Relaxed structures from a DFT study of C on As's site at the As core of the Frank partial of vacancy type in GaAs (F-43m)

They can include metastable forms and reference structures, such as a clean host or a free molecule. Learned potentials proposed many of the starting structures, and made any amorphous part.

The defect in the dipole's cell (As307CGa308, charge -1), relaxed in r2SCAN:
616
Lattice="21.3215 -21.2769 -1.8854 20.0624 21.2769 1.9412 0 0 16.0337" pbc="T T T"
As 23.994 -11.886 0.05
Ga 26.323 -11.065 0.025
As 26.309 -8.599 0.036
Ga 28.551 -7.615 0.014
As 33.07 -7.425 0.043
Ga 7.862 -6.646 0.047
As 28.514 -5.204 0.027
Ga 24.015 -4.552 0.042
As 7.909 -4.18 0.038
Ga 30.555 -3.875 0.039
Ga 10.258 -3.589 -0.032
Ga 3.352 -2.957 0.034
As 24.099 -2.115 0.038
Ga 29.539 -1.694 0.038
Ga 26.361 -1.226 0.023
As 3.496 -0.482 0.045
As 19.12 -18.339 0.093
Ga 21.515 -17.583 0.093
As 21.607 -15.119 0.073
Ga 23.976 -14.354 0.051
Ga 16.956 -14.102 0.079
As 17.01 -11.636 0.072
Ga 19.36 -10.953 0.066
Ga 12.43 -10.405 0.08
As 19.387 -8.501 0.062
As 12.445 -7.95 0.092
Ga 21.713 -7.761 0.053
Ga 14.815 -7.394 0.06
Ga 35.275 -6.244 0.058
As 21.712 -5.314 0.052
As 14.843 -4.962 0.06
Ga 17.189 -4.332 0.064
As 35.281 -3.719 0.055
Ga 37.641 -2.841 0.059
As 17.237 -1.911 0.081
Ga 19.552 -1.174 0.064
Ga 12.601 -0.698 0.075
As 37.713 -0.345 0.052
As 12.54 1.651 0.882
Ga 7.585 3.404 1.718
Ga 9.522 7.581 1.731
As 7.462 6.084 1.883
As 14.075 7.681 1.905
As 9.549 10.049 1.881
Ga 11.686 11.363 1.921
Ga 27.538 -14.366 1.979
As 27.513 -11.838 2.026
Ga 29.703 -10.624 2.015
As 29.772 -8.154 2.04
Ga 25.168 -7.783 2.042
Ga 31.894 -6.765 2.05
As 25.157 -5.327 2.044
Ga 27.413 -4.387 2.031
As 31.888 -4.253 2.047
As 4.512 -3.831 2.033
Ga 6.899 -3.14 2.025
As 27.722 -1.954 2.034
Ga 22.99 -1.254 2.046
As 7.181 -0.629 2.001
As 34.066 -0.294 2.044
Ga 4.819 0.317 2.017
Ga 31.871 0.999 2.032
As 22.974 1.175 2.041
Ga 25.283 1.952 2.032
Ga 18.475 2.104 2.039
As 5.063 2.801 1.963
As 32.156 3.481 2.024
Ga 34.544 4.035 2.026
As 25.286 4.36 2.022
As 18.483 4.532 2.027
Ga 27.635 4.925 2.021
Ga 20.784 5.303 2.018
As 34.658 6.521 2.015
As 27.72 7.359 2.007
As 20.833 7.742 1.993
Ga 30.1 7.863 2.01
Ga 23.148 8.477 1.998
Ga 16.316 8.584 1.975
As 30.123 10.32 2.002
As 23.182 10.921 1.984
As 16.308 11.033 1.952
Ga 25.522 11.602 1.991
Ga 18.609 11.868 1.969
As 25.56 14.049 1.981
As 18.638 14.326 1.957
Ga 20.976 15.106 1.969
As 21.045 17.564 1.961
As 22.726 -18.409 2.089
Ga 17.95 -17.488 2.096
As 25.165 -15.163 2.052
As 18.077 -15.01 2.083
Ga 20.445 -14.282 2.077
As 20.495 -11.817 2.069
As 13.551 -11.336 2.073
Ga 22.838 -11.057 2.055
Ga 15.906 -10.719 2.076
As 22.854 -8.596 2.055
As 15.927 -8.268 2.075
As 8.956 -7.571 2.059
Ga 18.276 -7.626 2.068
Ga 11.304 -6.963 2.063
As 18.295 -5.187 2.069
As 11.312 -4.479 2.065
Ga 20.611 -4.459 2.059
Ga 13.719 -4.123 2.064
Ga 34.055 -2.921 2.052
As 20.681 -2.02 2.057
As 13.687 -1.722 2.061
Ga 16.063 -1.076 2.061
Ga 38.956 0.459 2.055
As 16.194 1.322 2.055
Ga 13.835 5.28 2.095
As 11.405 4.726 2.381
As 12.671 1.539 3.381
As 10.821 6.879 3.652
Ga 12.882 8.269 3.895
As 12.89 10.713 3.926
As 15.149 14.257 3.946
Ga 26.313 -11.08 4.035
As 26.302 -8.608 4.045
As 12.447 -7.938 4.045
Ga 28.524 -7.586 4.035
As 33.078 -7.459 4.046
As 28.5 -5.185 4.044
Ga 30.551 -3.872 4.049
Ga 3.357 -2.958 4.028
Ga 29.534 -1.693 4.024
Ga 19.545 -1.164 4.046
Ga 26.36 -1.231 4.047
As 3.505 -0.478 3.999
Ga 1.172 0.398 3.995
As 30.53 0.505 4.041
Ga 35.361 0.524 4.04
As 26.386 1.151 4.046
Ga 21.831 2.018 4.038
Ga 14.999 2.146 3.99
As 8.56 2.594 3.979
As 35.624 3.054 4.035
Ga 3.823 3.637 3.957
As 28.727 4.118 4.045
As 15.092 4.539 4.041
As 21.885 4.453 4.029
Ga 31.119 4.481 4.041
Ga 24.197 5.191 4.039
Ga 17.371 5.356 4.031
As 31.211 6.938 4.02
Ga 33.579 7.48 4.023
As 24.263 7.62 4.002
As 17.432 7.788 3.991
Ga 26.604 8.273 3.989
Ga 19.727 8.587 4.002
As 26.638 10.706 3.989
As 19.748 11.037 3.978
Ga 29.013 11.247 4.003
Ga 15.125 11.775 3.953
Ga 22.073 11.799 3.986
As 22.122 14.256 3.975
Ga 24.476 14.974 3.986
Ga 17.466 15.134 3.958
As 17.504 17.604 3.951
Ga 19.873 18.402 3.96
As 19.971 20.878 3.951
As 19.13 -18.34 4.099
Ga 21.529 -17.587 4.097
As 21.61 -15.124 4.082
Ga 23.978 -14.36 4.066
Ga 16.959 -14.108 4.086
As 23.987 -11.893 4.062
As 17.013 -11.642 4.078
Ga 19.363 -10.956 4.076
Ga 12.437 -10.392 4.061
As 19.389 -8.503 4.071
Ga 21.716 -7.765 4.062
Ga 14.813 -7.372 4.083
Ga 7.854 -6.631 4.06
Ga 35.276 -6.257 4.06
As 21.715 -5.317 4.061
As 14.833 -4.933 4.089
Ga 24.019 -4.557 4.052
Ga 17.183 -4.321 4.069
As 7.894 -4.159 4.059
As 35.281 -3.727 4.052
Ga 37.639 -2.844 4.065
As 24.097 -2.119 4.054
As 17.229 -1.899 4.052
Ga 12.674 -0.78 4.105
As 37.711 -0.347 4.056
Ga 8.235 0.113 4.138
As 19.524 1.269 4.07
Ga 10.263 -3.649 4.178
Ga 10.988 3.21 4.232
As 10.336 -1.233 4.811
Ga 28.603 1.827 4.801
Ga 9.577 7.311 5.78
As 9.609 9.873 5.838
As 7.369 6.124 5.903
As 13.981 7.533 5.938
Ga 11.687 11.315 5.926
As 27.513 -11.829 6.044
Ga 29.736 -10.679 5.968
As 29.783 -8.193 6.011
Ga 31.895 -6.779 6.043
As 31.89 -4.26 6.049
As 4.469 -3.851 6.043
As 27.735 -1.95 6.049
Ga 4.669 0.331 6.029
Ga 31.931 0.878 6.042
As 22.921 1.168 6.041
Ga 25.203 1.913 6.035
As 4.967 2.809 5.996
As 32.155 3.418 6.033
Ga 7.389 3.581 5.981
Ga 34.532 4.026 6.038
As 25.32 4.343 6.028
Ga 27.655 5.06 6.026
Ga 20.776 5.293 6.035
As 34.658 6.513 6.03
As 27.706 7.457 6.014
As 20.85 7.734 6.001
Ga 30.103 7.882 6.018
Ga 16.236 8.52 5.982
Ga 23.161 8.48 6.005
As 30.132 10.334 6.01
As 23.186 10.921 5.992
As 16.279 10.985 5.964
Ga 25.53 11.584 5.999
Ga 18.587 11.846 5.977
As 25.561 14.036 5.993
As 18.627 14.309 5.966
Ga 20.969 15.098 5.974
As 21.045 17.56 5.964
As 22.709 -18.409 6.117
Ga 17.959 -17.488 6.105
As 25.16 -15.16 6.082
As 18.082 -15.008 6.093
Ga 20.451 -14.285 6.091
Ga 27.523 -14.34 6.059
As 20.499 -11.819 6.081
As 13.541 -11.314 6.08
Ga 22.841 -11.061 6.073
Ga 15.904 -10.731 6.08
As 22.855 -8.598 6.067
As 15.927 -8.285 6.075
Ga 25.171 -7.791 6.057
As 8.971 -7.574 6.061
Ga 18.272 -7.626 6.074
Ga 11.357 -7.096 6.079
As 25.158 -5.332 6.056
As 18.287 -5.188 6.072
As 11.406 -4.67 6.085
Ga 20.602 -4.46 6.062
Ga 27.41 -4.381 6.052
Ga 13.735 -4.003 6.091
Ga 6.836 -3.166 6.066
Ga 34.071 -2.943 6.057
As 20.646 -2.023 6.061
As 13.841 -1.554 6.115
Ga 22.96 -1.261 6.052
Ga 16.188 -1.021 6.072
As 6.927 -0.641 6.086
As 34.126 -0.327 6.052
Ga 38.966 0.457 6.061
As 16.02 1.383 6.101
Ga 18.357 2.119 6.064
As 18.469 4.543 6.054
Ga 13.874 5.083 6.072
As 12.095 3.428 6.371
As 10.376 -1.195 7.338
Ga 28.6 1.829 7.274
As 10.711 6.857 7.848
Ga 12.827 8.206 7.942
As 12.874 10.672 7.939
Ga 28.553 -7.623 8.035
As 28.516 -5.211 8.043
Ga 10.275 -3.621 7.987
Ga 3.355 -2.957 8.05
Ga 26.354 -1.225 8.039
Ga 8.331 0.207 7.968
Ga 1.167 0.397 8.037
As 30.526 0.505 8.04
As 26.381 1.156 8.031
As 19.543 1.266 8.04
Ga 21.843 2.018 8.049
As 8.584 2.807 8.046
As 35.631 3.052 8.041
Ga 3.792 3.642 8.009
As 28.726 4.124 8.013
As 21.887 4.453 8.042
Ga 31.118 4.482 8.02
Ga 24.198 5.19 8.017
As 31.211 6.94 8.021
Ga 33.574 7.496 8.026
As 24.263 7.62 8.015
As 17.437 7.785 7.983
Ga 26.604 8.27 8.035
Ga 19.73 8.585 7.993
As 26.636 10.703 8.015
As 19.746 11.033 7.983
Ga 29.008 11.247 8.012
Ga 15.108 11.762 7.96
Ga 22.069 11.793 7.992
As 22.11 14.247 7.983
As 15.143 14.25 7.954
Ga 24.459 14.958 7.99
Ga 17.463 15.132 7.966
As 17.507 17.605 7.958
Ga 19.881 18.406 7.966
As 19.999 20.883 7.957
As 19.129 -18.338 8.115
Ga 21.53 -17.583 8.126
As 21.616 -15.12 8.101
Ga 23.987 -14.357 8.101
Ga 16.959 -14.102 8.095
As 23.999 -11.891 8.079
As 17.012 -11.636 8.088
Ga 26.331 -11.081 8.072
Ga 19.362 -10.952 8.083
Ga 12.431 -10.404 8.097
As 26.313 -8.612 8.061
As 19.386 -8.499 8.078
As 12.446 -7.95 8.109
Ga 21.712 -7.761 8.07
Ga 14.814 -7.388 8.072
As 33.073 -7.445 8.053
Ga 7.864 -6.642 8.062
Ga 35.275 -6.254 8.071
As 21.709 -5.313 8.067
As 14.842 -4.954 8.068
Ga 24.012 -4.553 8.056
Ga 17.186 -4.319 8.078
As 7.913 -4.176 8.051
Ga 30.553 -3.875 8.052
As 35.282 -3.725 8.069
Ga 37.642 -2.844 8.074
As 24.092 -2.115 8.053
As 17.228 -1.897 8.096
Ga 29.535 -1.695 8.051
Ga 19.544 -1.166 8.079
Ga 12.693 -0.595 8.096
As 3.5 -0.474 8.061
As 37.714 -0.347 8.068
Ga 35.364 0.522 8.063
As 15.092 4.529 8.116
Ga 17.365 5.355 8.078
Ga 14.934 2.127 8.216
Ga 10.729 4.346 8.169
As 12.588 1.73 8.884
Ga 9.5 7.554 9.827
As 14.083 7.657 9.947
As 9.545 10.021 9.908
Ga 11.69 11.337 9.937
Ga 27.412 -4.386 10.043
As 27.72 -1.952 10.045
As 7.17 -0.666 10.042
Ga 4.817 0.31 10.043
Ga 31.872 0.999 10.047
Ga 25.279 1.953 10.048
As 4.986 2.806 10.037
As 32.157 3.481 10.038
Ga 34.546 4.035 10.041
As 25.283 4.361 10.039
Ga 27.633 4.926 10.037
As 7.39 6.157 9.973
As 34.66 6.522 10.031
As 27.72 7.359 10.024
As 20.836 7.743 10.009
Ga 30.1 7.865 10.027
Ga 23.151 8.479 10.014
Ga 16.323 8.586 9.981
As 30.123 10.322 10.019
As 23.184 10.922 10
As 16.304 11.031 9.969
Ga 25.524 11.603 10.007
Ga 18.608 11.867 9.983
As 25.561 14.049 9.997
As 18.637 14.325 9.974
Ga 20.976 15.106 9.985
As 21.045 17.566 9.978
As 22.729 -18.407 10.138
Ga 17.95 -17.488 10.113
As 25.178 -15.166 10.113
As 18.077 -15.009 10.1
Ga 27.557 -14.369 10.133
Ga 20.445 -14.281 10.101
As 20.495 -11.816 10.087
As 27.524 -11.841 10.086
As 13.551 -11.334 10.091
Ga 22.838 -11.056 10.08
Ga 15.905 -10.716 10.091
Ga 29.726 -10.641 10.071
As 22.853 -8.594 10.072
As 15.925 -8.264 10.089
As 29.779 -8.166 10.055
Ga 25.167 -7.781 10.06
As 8.955 -7.566 10.077
Ga 18.273 -7.621 10.083
Ga 11.306 -6.964 10.084
Ga 31.894 -6.768 10.058
As 25.156 -5.325 10.058
As 18.291 -5.182 10.083
As 11.319 -4.482 10.09
Ga 20.607 -4.454 10.074
As 31.89 -4.255 10.055
Ga 13.728 -4.118 10.078
As 4.504 -3.839 10.053
Ga 6.892 -3.17 10.055
Ga 34.056 -2.922 10.064
As 20.676 -2.015 10.073
As 13.696 -1.725 10.079
Ga 22.985 -1.251 10.062
Ga 16.067 -1.064 10.095
As 34.067 -0.294 10.058
Ga 38.959 0.46 10.071
As 22.969 1.178 10.057
As 16.239 1.33 10.097
Ga 18.505 2.103 10.071
Ga 7.395 3.584 10.076
As 18.489 4.533 10.078
Ga 13.951 5.26 10.138
Ga 20.787 5.305 10.051
As 11.552 4.71 10.558
As 12.757 1.471 11.413
As 10.853 6.868 11.713
Ga 12.896 8.281 11.938
As 12.893 10.723 11.947
Ga 28.528 -7.582 12.046
Ga 29.537 -1.692 12.035
As 3.507 -0.477 12.024
Ga 1.174 0.401 12.018
Ga 15.03 2.139 12.032
As 31.212 6.939 12.036
Ga 33.578 7.483 12.039
As 24.263 7.621 12.02
As 17.427 7.787 12.006
Ga 26.604 8.274 12.007
Ga 19.724 8.584 12.013
As 26.639 10.708 12.006
As 19.746 11.035 11.993
Ga 29.013 11.251 12.02
Ga 15.128 11.781 11.972
Ga 22.071 11.796 12.001
As 15.151 14.261 11.963
As 22.119 14.252 11.991
Ga 24.472 14.967 12.002
Ga 17.468 15.136 11.976
As 17.506 17.606 11.968
Ga 19.876 18.405 11.979
As 19.975 20.881 11.97
As 19.121 -18.339 12.12
Ga 21.516 -17.587 12.128
As 21.606 -15.122 12.106
Ga 23.975 -14.358 12.107
Ga 16.954 -14.106 12.101
As 23.986 -11.889 12.085
As 17.01 -11.64 12.093
Ga 26.31 -11.064 12.071
Ga 19.359 -10.953 12.091
Ga 12.437 -10.389 12.08
As 26.301 -8.596 12.065
As 19.387 -8.5 12.085
As 12.446 -7.934 12.067
Ga 21.713 -7.761 12.077
Ga 14.813 -7.373 12.101
As 33.078 -7.439 12.057
Ga 7.853 -6.63 12.082
Ga 35.278 -6.245 12.075
As 21.713 -5.313 12.075
As 28.501 -5.182 12.054
As 14.835 -4.936 12.107
Ga 24.017 -4.552 12.066
Ga 17.184 -4.323 12.091
As 7.892 -4.157 12.093
Ga 30.554 -3.872 12.059
As 35.282 -3.719 12.067
Ga 3.359 -2.957 12.051
Ga 37.641 -2.84 12.081
As 24.098 -2.115 12.067
As 17.232 -1.901 12.079
Ga 19.547 -1.165 12.07
Ga 26.362 -1.23 12.062
Ga 12.686 -0.813 12.144
As 37.712 -0.344 12.072
As 30.53 0.505 12.057
Ga 35.362 0.524 12.055
As 26.387 1.152 12.061
As 19.539 1.267 12.104
Ga 21.842 2.018 12.066
As 8.565 2.566 12.131
As 35.624 3.055 12.05
Ga 3.83 3.633 12.063
As 28.728 4.119 12.06
As 21.891 4.452 12.056
Ga 31.119 4.481 12.055
Ga 24.202 5.192 12.061
Ga 17.35 5.353 12.081
Ga 10.261 -3.642 12.198
Ga 8.226 0.097 12.173
As 15.062 4.532 12.155
Ga 11.035 2.993 12.277
As 10.334 -1.229 12.837
Ga 28.604 1.828 12.816
Ga 9.687 7.238 13.937
As 9.647 9.857 13.876
Ga 11.679 11.34 13.944
Ga 29.748 -10.661 13.971
As 29.783 -8.178 14.026
As 32.153 3.418 14.048
As 25.327 4.342 14.046
Ga 27.66 5.061 14.043
As 7.472 6.023 14
As 34.655 6.514 14.045
As 27.706 7.458 14.031
As 13.997 7.587 13.985
As 20.844 7.735 14.017
Ga 30.104 7.883 14.034
Ga 16.246 8.539 13.997
Ga 23.157 8.48 14.022
As 30.132 10.336 14.026
As 23.184 10.921 14.009
As 16.289 11.003 13.983
Ga 25.528 11.583 14.016
Ga 18.593 11.853 13.993
As 25.559 14.036 14.01
As 18.632 14.316 13.983
Ga 20.972 15.101 13.992
As 21.048 17.562 13.983
As 22.712 -18.409 14.133
Ga 17.947 -17.487 14.121
As 25.183 -15.168 14.095
As 18.073 -15.007 14.109
Ga 20.44 -14.281 14.105
Ga 27.566 -14.35 14.067
As 20.492 -11.815 14.096
As 27.526 -11.828 14.056
As 13.54 -11.315 14.097
Ga 22.833 -11.053 14.086
Ga 15.903 -10.731 14.098
As 22.852 -8.591 14.082
As 15.927 -8.286 14.093
Ga 25.166 -7.776 14.07
As 8.97 -7.576 14.081
Ga 18.273 -7.63 14.091
Ga 11.353 -7.087 14.101
Ga 31.894 -6.77 14.058
As 25.157 -5.321 14.071
As 18.29 -5.193 14.09
As 11.399 -4.658 14.111
Ga 20.605 -4.463 14.081
Ga 27.413 -4.379 14.065
As 31.889 -4.252 14.065
Ga 13.737 -4.021 14.115
As 4.476 -3.845 14.064
Ga 6.842 -3.139 14.105
Ga 34.071 -2.939 14.074
As 20.653 -2.027 14.08
As 27.741 -1.948 14.063
Ga 22.967 -1.263 14.071
Ga 16.186 -1.035 14.102
As 6.932 -0.61 14.144
As 34.127 -0.325 14.068
Ga 4.67 0.341 14.056
Ga 38.966 0.458 14.078
Ga 31.931 0.878 14.058
As 22.93 1.165 14.066
As 16.025 1.369 14.136
Ga 25.21 1.913 14.056
Ga 18.364 2.116 14.095
As 5.065 2.798 14.067
Ga 34.53 4.026 14.053
As 18.468 4.541 14.085
Ga 13.741 5.14 14.143
Ga 20.777 5.294 14.059
As 13.84 -1.578 14.152
As 11.391 4.342 14.234
Ga 7.632 3.405 14.35
Ga 28.605 1.83 15.29
As 10.281 -1.144 15.363
Ga 8.248 0.528 16.002
Ga 3.806 3.624 16.017
As 28.728 4.125 16.03
Ga 31.12 4.482 16.037
Ga 24.206 5.19 16.033
As 10.937 6.884 15.954
As 31.211 6.94 16.037
Ga 33.574 7.496 16.043
As 24.261 7.62 16.031
As 17.427 7.787 16.003
Ga 12.823 8.374 15.955
Ga 19.724 8.581 16.012
As 26.635 10.703 16.032
As 12.912 10.794 15.957
As 19.744 11.031 16
Ga 29.008 11.246 16.029
Ga 15.14 11.819 15.978
Ga 22.068 11.793 16.01
As 22.112 14.248 16
As 15.159 14.291 15.972
Ga 24.462 14.963 16.007
Ga 17.476 15.152 15.983
As 17.513 17.619 15.975
Ga 19.885 18.412 15.985
As 20 20.886 15.976
Ga 1.169 0.399 16.056
As 30.529 0.506 16.056
Ga 35.362 0.522 16.081
As 26.388 1.155 16.051
As 19.546 1.258 16.064
Ga 21.847 2.016 16.07
C 8.506 2.604 16.081
As 35.623 3.052 16.058
As 21.897 4.45 16.056
As 15.009 4.55 16.125
Ga 17.318 5.356 16.079
Ga 26.603 8.271 16.052
Ga 14.913 2.165 16.21
Ga 10.502 3.176 16.184
